Gd3CoNi(100) surface [C2/m], top layer Ni, then Gd by r2SCAN → tensile surface stress averaged over directions 0.5 N/m
Ti2Sn [P63/mmc], (11-20) surface, ending in Ti2Sn over Ti2Sn by r2SCAN → tensile surface stress averaged over directions 2.2 N/m
Ba3NiNb2O9 [P-3m1], (01-12) surface, ending in half a plane of O over Ba by r2SCAN+U → tensile surface stress averaged over directions 0.8 N/m
BeB2C2(010) surface [Pmmn], top layer Be, then B4C4 by r2SCAN → tensile surface stress averaged over directions -0.4 N/m
SrTiO3(11-20) surface [R-3c], top layer 2 O, then O by r2SCAN → tensile surface stress averaged over directions -0.1 N/m
body-centered cubic Nb(110) surface, top layer Nb, then Nb by r2SCAN → tensile surface stress averaged over directions 2.6 N/m
D03 Fe3Ge(100) surface, top layer half a layer of Fe, then FeGe by r2SCAN → tensile surface stress averaged over directions 1.4 N/m
LiCa3OsO6(11-20) surface [R-3c], top layer Ca2O2, then Ca by r2SCAN → tensile surface stress averaged over directions 0.6 N/m